Simulation summary

## Sr6AlFeO2 (#225), uniaxially strained by -0.5% along [111]
HSE06 results
calculated band gap: 0.00 eV

## Ru2CoPtNi2Al6 (#107)
optB88-vdW results
net magnetic moment: 0.03 μB per atom

## MnSeF (#156), [11-20]–[1-100] shear strain: +2.25%
r2SCAN+SOC results
net magnetic moment: 1.33 μB per atom

## Rb2CuAuO4 (#38)
MACE-MPA-0+D3(BJ) (machine-learned potential) results
remark: without LO-TO splitting
highest zone-center phonon frequency: 604 cm⁻¹

## Ru4NiPt3P4 (#215)
HSE06 results
calculated band gap: 0.00 eV

## Ir2CuZn3 (Cmmm)
r2SCAN results
lowest optical phonon at the zone centre (negative if imaginary): 56.79 cm⁻¹

## Ba4N2FBr (R-3m)
r2SCAN results
lattice constant a: 4.067 Å
lattice constant c: 43.59 Å
density: 5.396 g/cm³
mean distance to the nearest neighbour: 2.881 Å

## HfO2 (Pca21), -1% biaxial strain in the (100) plane
HSE06 results
calculated smallest direct gap: 6.324 eV
experiment: unstrained HfO2 (phase not stated): smallest direct gap 5.9 eV

## In3AlSbAs3 (#25)
r2SCAN results
lowest optical phonon at the zone centre (negative if imaginary): 52.16 cm⁻¹

## YHfPt4Ga2 (#187)
PET-OMat-S (machine-learned potential) results
remark: without LO-TO splitting
highest zone-center phonon frequency: 205 cm⁻¹

## Y2Ga2Al3As7 (#160)
r2SCAN results
formation energy: -0.68 eV per atom

## InGa5P5As (#156)
TM results
remark: doubtful: it includes the strain energy of another functional's geometry
formation energy: -0.30 eV per atom